First-principles data

crystal; theory; result
oxygen on W(110), after 3 L of O2 at 300 K; r²SCAN (VASP); "adsorption energy E_ads of the final O adatoms -4.31 eV; integral adsorption energy per O atom -4.26 eV"
Ga-doped a-Ti0.50Si0.50/Si contact (sample 3, dopant on Si site 1 in plane 4, with 4 Si neighbors); r2SCAN; "volume expansion caused by the dopant 0.468 Å³; energy left over after taking out the dopant atom 0.0012 eV; absolute value of the volume change that persists after the dopant is removed 0.0099 Å³"
Σ = 11 (332) CSL boundary in molybdenum with one O atom in each of voids 1 and 2 and S in place of the tightly packed Mo atom; PET-MAD (a learned potential); "segregation energy per defect -2.17 eV; excess volume ΔV/A 1.19 Å"
oxygen on a monolayer of Re on W(110) at -4.9% strain; PET-MAD (a learned potential); "energy of adsorption of oxygen at 1/4 ML surface coverage -3.81 eV; adsorption energy E_ads of the O added between 1/4 and 1/2 ML -3.91 eV; adsorption energy E_ads of the O added between 1/2 and 1 ML -3.33 eV; perpendicular O–substrate stretch at θ = 1/4 ML 531 1/cm"
atom of boron neighbouring 2 Pt in a cavity of the amorphous Pt0.50Si0.50 overlayer contacting the Si substrate (site 1 of sample 3); r²SCAN (VASP, relaxed); "segregation energy relative to the bulk 0.269 eV; electron SBH shift -0.0216 eV; volume expansion caused by the dopant 5.87 Å³"
monolayer Pt/Au(111) surface with adsorbed oxygen; PET-MAD (a learned potential); "energy of adsorption of oxygen at 1/4 ML surface coverage -2.66 eV; adsorption energy E_ads of the O added between 1/4 and 1/2 ML -1.80 eV; adsorption energy E_ads of the O added between 1/2 and 1 ML -0.56 eV; perpendicular O–substrate stretch at θ = 1/4 ML 352 1/cm"
Σ = 13 (510) CSL boundary in iridium (second configuration) containing chlorine impurities in interstice 1 and on the large-volume substitutional site; LDA (SIESTA, on a learned potential's structure, single-ζ); RA 0.7031 fΩ m²
B hopping along Si⁰-Ge(for Si³⁺)-NH(for O) at a Si(110)/SiO2 interface, model A (entry 1: Si-Si 2.33 Å, Si-O-Si 125°); PET-MAD (a learned potential); "hop reaction energy (E_FS − E_IS) -1.58 eV; E_mig 0.66 eV"